compound & space group & system & theory & remark & result \\
\hline
bare amorphous InGaZnO4 & - & I atom (in H2ISi; bonded to Si) of reacted SiH2I2 (split into H2ISi (on O) and I (on Zn)), coverage 0.86 per nm² & r2SCAN ΔSCF on r2SCAN+rVV10 geometries & not checked against measurements; one small patch, and a learned potential made the glass; other products may be lower & I 3d5/2 XPS chemical shift referenced to the I atom bonded to Si in the free SiH₂I₂ molecule -0.72 eV; initial-state component of the I 3d5/2 binding energy shift with respect to I bound to Si in gaseous SiH₂I₂ 0.27 eV; screening contribution to the I 3d5/2 binding energy shift with respect to I bound to Si in gaseous SiH₂I₂ -0.99 eV \\
the reaction SiH3OC(CH3)(CHC(CH3)(O))* → acac* + SiH3* on Co/Si-terminated CoSi(100) & - & acac: acetylacetonate & harmonic transition-state theory on rev-vdW-DF2 & this method missed its lab check on barriers; it probably has a faster way to split & log10(k_rev/s⁻¹) at 300 °C, per site at unit coverages 4.0; log₁₀ of the surface reaction probability per collision from the gas phase at 300 °C 0.0 \\
oxidative reaction of H₂O₂ with the Si–H bond of the silicon model cluster SiH₂(SiH₃)–H in aqueous medium & - & 3 further explicit waters, etchant at 1 mol/L, one-step oxidation & ωB97M-V/SMD//B3LYP-D4 & this method missed its lab check & activation free energy at 25 °C (largest rise from the reactants or any earlier minimum) 145.2 kJ/mol; log10 k (Eyring, per bond, k in s⁻¹, 25 °C, 1 M etchant) -12.6; Eyring log(k2/M⁻¹ s⁻¹) per bond at 25 °C and infinite dilution -12.6 \\
the aqueous cleavage of the Si-H bond of Si(SiH3)3-H (a cluster model of silicon) by acid hydrolysis with H3O⁺ & - & 3 further explicit waters, etchant at 1 mol/L, direct path with no adduct & B3LYP-D4/C-PCM & this method missed its lab check; probably too high, as the hydronium must stay beside the bond & rise in G at 25 °C evaluated between the same two points as the ωB97M-V barrier 141.8 kJ/mol \\
clean strained Si(001)-(2×1), ε∥ = +1.5% & - & reaction BH3(g) → BH2* + H* (dissociative adsorption) at the two atoms of one dimer (bare Si and bare Si), 2.44 nm² cell & RPBE//r2SCAN+rVV10 & r2SCAN+rVV10 missed its lab check on barriers & activation barrier from the adsorbed state 0.06 eV; ΔE‡ measured from the infinitely separated reactants -1.63 eV; reverse barrier 0.03 eV \\
β-SiC & - & As atom occupying a Si lattice site (As_Si), charge +1, no free-carrier scattering & HSE06 (partly with r2SCAN force constants) + T-matrix and Boltzmann transport & the same calculation in r2SCAN missed its lab check on dopants that give free carriers; the defect's scattering is probably a little low; may not be converged in the phonon mesh & critical defect concentration for a 10% drop in κL at 300 K 5.5e+18 cm⁻³; critical defect concentration for a 50% drop in κL at 300 K 1.1e+20 cm⁻³ \\
SiO on (110)-oriented tetragonal MoSi₂ with a mixed Mo/Si terminating layer & - & - & rev-vdW-DF2 & - & d_min(O–Si), adsorbate O to surface Si 1.77 Å; d_min(O–Mo), adsorbate O to surface Mo 2.26 Å; shortest Si(adsorbate)–Si(surface) bond length 2.38 Å; d_min(Si–Mo), adsorbate Si to surface Mo 2.57 Å; adsorbate O–Si bond length 1.78 Å \\
thermal ALD of RuSi on Ru/Si-terminated CsCl-type RuSi(110) from RuCl4, then SiHCl3, then H2 & - & doses: 10 Pa for 2 s then 100 Pa for 10 s then 100 Pa for 10 s, with 5 s purges & a mean-field microkinetic model on optB88-vdW//rev-vdW-DF2 (worse than guessing on published processes) & this model missed its lab check; growth from the precursor alone may be false; some by-products' volatility is assumed; self-limited growth & net growth per cycle (GPC) of Ru at 200 °C 2.9 atoms/nm²; net growth per cycle (GPC) of Si at 200 °C 2.2 atoms/nm² \\
cristobalite-like GeSe2 & I-42d & Sb on Se's site & r2SCAN+rVV10 with HSE06 band edges & this method missed its lab check on levels & ZPL (h⁺ capture at q = -1) 1.59 eV; Franck–Condon relaxation energy on hole trapping by the -1 charge state 0.28 eV; average phonon energy for hole capture in charge state -1 22 meV; lower bound to the Huang-Rhys S factor for hole capture at a centre in charge state -1 12.8; crossing-point barrier for nonradiative multiphonon hole capture by the center in charge state -1 1.56 eV; emission FWHM at 300 K for hole capture in charge state -1 0.29 eV \\
a single Rh adatom at a B step (with a triangular microfacet), with Ru in every second site of its edge, of Rh(111) & - & - & transition-state theory on r2SCAN+rVV10 with PBEsol's prefactor & this method missed its lab check on barriers; the slab's magnetism may be an artefact; the added element's arrangement is assumed & terrace hopping rate per path at 25 °C 2.7e+09 s⁻¹; terrace hopping rate per path at 100 °C 1.1e+10 s⁻¹; terrace hopping rate per path at 250 °C 5e+10 s⁻¹ \\
P21/c monoclinic HfO₂ with 6.25% La and 6.25% Gd cation-site substitution and 3.12% compensating O-site vacancies & - & stress-free, one quasi-random Hf28La2Gd2O62 cell & HSE & - & direction-averaged clamped-strain static permittivity 18.4; minimum principal value of the static relative permittivity tensor at fixed strain 16.0; intermediate principal static dielectric constant at constant strain 19.0; largest eigenvalue of the static dielectric tensor at fixed strain 20.2 \\
ZrO₂ & P4₂/nmc, tetragonal & Al in an interstitial position (Alᵢ) & DD-RSH-CAM & a lower state may be missing; this method missed its lab check & (+1/+3) charge transition level above the VBM 5.66 eV; (+1/+3) charge transition level below the CBM 1.01 eV \\